r2SCAN meta-GGA predicts that TiNb$_{2}$AlB$_{8}$ in P6/mmm has a Drude plasma frequency of 5.17 eV, an rms electron group velocity at E$_{F}$ of 6.51 ×10⁵ m/s, a ρλ of 13.0 ×10⁻¹⁶ Ω m², a lowest Drude plasma frequency of 4.90 eV, a maximum plasma frequency of 5.30 eV and a ρλ along the most favorable axis of 12.2 ×10⁻¹⁶ Ω m². r2SCAN meta-GGA gives Pd$_{6}$CuAg$_{2}$ in Fmmm an imaginary part of the interband dielectric function at 3 eV of 9.5 and an imaginary part of the interband dielectric function at 5 eV of 5.1.